Calculations on Zn on In's site in InGaZnO4 (space group P2/m) (with its cations ordered, on the In site with 6 O neighbours at a mean 2.19 Å, net spin 2 μB at charge +1 and 1 μB at charge 0) with HSE06 (remark: such values missed their lab check) yield an effective phonon frequency ħΩ for charge state +1 in the +1/0 configuration coordinate diagram of 20 meV, a relaxation energy in charge state 0, from the equilibrium geometry of charge state +1 of 0.65 eV, a Huang–Rhys S of the final charge state 0 after a vertical transition at the geometry of charge state +1 of 21, an effective phonon frequency ħΩ for charge state 0 in the +1/0 configuration coordinate diagram of 23 meV and a spectral width of the emission at T = 0 K (e⁻ capture, initial q = +1) of 0.39 eV. Calculations on the Fe_Hf defect in monoclinic HfO₂ (net spin 4 μB at charge 0 and 5 μB at charge -1) with r2SCAN (remark: the spin is unsure; such values missed their lab check) yield an effective phonon frequency ħΩ for charge state 0 in the 0/-1 configuration coordinate diagram of 31 meV, a relaxation energy in charge state -1, from the equilibrium geometry of charge state 0 of 1.11 eV, a Huang–Rhys S of the final charge state -1 after a vertical transition at the geometry of charge state 0 of 31, an effective phonon frequency ħΩ for charge state -1 in the 0/-1 configuration coordinate diagram of 31 meV and a spectral width of the emission at T = 0 K (e⁻ capture, initial q = 0) of 0.56 eV. With r2SCAN, we obtain for the Zn_Si defect in beta-Si₃N₄ (net spin 1 μB at charge -1 and 0 μB at charge -2) (remark: such values missed their lab check) an effective phonon frequency ħΩ for charge state -1 in the -1/-2 configuration coordinate diagram of 59 meV, a relaxation energy in charge state -2, from the equilibrium geometry of charge state -1 of 0.73 eV, a Huang–Rhys S of the final charge state -2 after a vertical transition at the geometry of charge state -1 of 8.7, an effective phonon frequency ħΩ for charge state -2 in the -1/-2 configuration coordinate diagram of 73 meV and a spectral width of the emission at T = 0 K (e⁻ capture, initial q = -1) of 0.62 eV.